Computed values

Compound	System	Method	Zero-point correction to the activation barrier (from the adsorbed state) [eV]	Zero-point correction to the transition-state energy (relative to the separated reactants) [eV]	Zero-point correction to the adsorption energy before reaction [eV]	Zero-point correction to the reaction energy (from the separated reactants to the separated products) [eV]
α-cristobalite SiO2(101) with 4.9 single silanols per nm²	reaction O-WF5* + H2 → O-WHF4* + HF (co-reactant's ligand exchange; following O-H* + WF6 → O-WF5* + HF; the grafted W is bonded to one O of the surface), 1.63 nm² cell	r2SCAN+rVV10	0.09	0.14	0.06	0.15